First-principles data

## Mg-Nb-Ir compound MgNbIr2 in I4/mmm
r²SCAN results
density of electronic states at εF: 0.26 per eV per atom